Simulation summary

We ran HISS+SOC on the (11-20) surface of Ni2Ga2Al [P-3m1] (6.0 Å film) and found that its work function is 4.82 eV.

We ran HSE on the (11-20) surface plane of hexagonal CdO (cadmium(II) oxide) [P63/mmc] (9.6 Å film) and found that its mean distance to the nearest neighbour is 2.184 Å, its distance between the film's outermost nuclei is 7.700 Å and its shortest distance between two atoms is 2.153 Å.

When the (11-20) surface plane of hexagonal Y2PTe [P63/mmc] (10.1 Å film) is calculated with GGA-PBEsol, the density of states within about 0.2 eV of the Fermi level is 0.324 states/eV per atom.

We ran HSE on triclinic Cd2CuP2O8 [P-1] and found that its net magnetic moment is 0.08 μB/atom.

When the (101) surface plane of tetragonal Mn2AgAl3 [P4/mmm] (10.7 Å film) is calculated with MS-B86bl, the net magnetic moment is 1.03 μB/atom.

We ran SG4 on triclinic Cu3AgNb4O12 [P1] (remark: doubtful: it includes the strain energy of another functional's geometry) and found that its energy of mixing from CuNbO3 and AgNbO3 in the P21/c structure is 15.28 meV/atom.

When an I_Te center (next to 3 Cu and 1 Sn) in monoclinic Cu2SnTe3 [Cm] (1 in 15) is calculated with r²SCAN, the substitution energy is 0.29 eV.

When a neutral Te vacancy (site 3 of 3) in In8Te3Se4S [P3m1] (48-atom cell) is calculated with BEEF-vdW, the calculated widest gap near the Fermi level is 0.378 eV and the calculated gap between filled and empty levels is 0.378 eV.

We ran r²SCAN on V substituting for Ti in L12 TiAl3 [Pm-3m] (1 in 8) and found that its density of states within about 0.4 eV of the Fermi level is 0.542 states/eV per atom.

When a Si_Ga center in cubic Mn2CoGa [F-43m] (1 in 8) is calculated with r²SCAN, the density of states within about 0.4 eV of the Fermi level is 0.345 states/eV per atom, the spin polarisation near the Fermi level is 21.81 %, the net spin moment of the cell is 65 μB and the largest spin moment on one atom is 3.608 μB.

We ran r²SCAN on a neutral Cd interstitial in Cd5S2Se3 [I-4m2] (30-atom cell) and found that its largest shift of a host atom is 0.202 Å.

When the (100) surface plane of tetragonal CsPb2F5 [I4/mmm] (4.7 Å film) is calculated with HSE (remark: doubtful: the cells may differ in a second way, such as a distortion that only some of them made, so their differences needn't come from the stated change), the surface energy is 0.08 J/m2.